[ωB97X-D3(BJ)] reactant complex of the gas-phase protolysis Cu(dmap)2 + CH3OH → Cu(CH3O)(dmap) + Hdmap, doublet; Hdmap: 1-dimethylamino-2-propanol, dmap: 1-dimethylamino-2-propoxide: d(Cu–O) for the bond broken by the reaction = 1.91 Å, Mayer bond order of the reaction's scissile Cu–O bond = 1.08, d(H–O) for the bond broken by the reaction = 0.99 Å, Mayer bond order of the reaction's scissile H–O bond = 0.88, separation of the copper and oxygen atoms between which the reaction forms a bond = 3.14 Å, bond order (Mayer) of the Cu–O bond formed on going from reactants to products = 0.04
[ωB97X-D3(BJ)] gas-phase protolysis Cu(P(CH3)3)(acac) + HI → Cu(P(CH3)3)I + Hacac, Hacac: acetylacetone (enol), acac: acetylacetonate: Cu–O bond distance (reacting bond, first reactant) = 1.99 Å, Mayer's bond order for the reacting copper-oxygen bond in the first-listed reactant = 0.83, Hirshfeld partial charge on the Cu atom of the first reactant = 0.29 e, r(H-I) for the reacting bond of reactant 2 = 1.61 Å, Mayer bond order of the reacting H-I bond in the second reactant = 0.99
[ωB97X-D3(BJ)] the product complex of the gas-phase ligand exchange Cu(acac)2 + BCl3 → Cu(acac)Cl + BCl2OC(CH3)(CHC(CH3)(O)), doublet; acac: acetylacetonate: d(Cu–O) for the bond broken by the reaction = 2.94 Å, Mayer bond order of the reaction's scissile Cu–O bond = 0.00, d(B–Cl) for the bond broken by the reaction = 3.62 Å, Mayer bond order of the reaction's scissile B–Cl bond = 0.04, separation of the copper and chlorine atoms between which the reaction forms a bond = 2.18 Å, bond order (Mayer) of the Cu–Cl bond formed on going from reactants to products = 0.85